Simulation summary

Within r2SCAN+rVV10, Ga substituting for Hg (site 1 of 2) in ZrHg₃Se₂Cl₆ [P2₁/c] (doped with 16.7% gallium) is found to have a calculated widest band gap in the vicinity of the Fermi level of 1.779 eV and a calculated HOMO-LUMO gap of 0.223 eV.
Mg substituting for Fe in Fe₂Cs₄O₅ [C2/c] (substitution level 1/8) was studied in HSE06 hybrid DFT (remark: not the ground state; doubtful), where its calculated widest band gap in the vicinity of the Fermi level equals 1.680 eV.